Simulation summary

formula, case, theory, remark, C_Q (e²qQ/h) of ¹⁷O [MHz]
amorphous InGaZnO4 of low density (4.75 g/cm³), "O atom (bonded to 1 Ga and 3 Zn at 1.90 to 2.07 Å), defect-free, quenched sample 6", LAK on r2SCAN geometries, such values missed their lab check; a learned potential made the glass, -3.12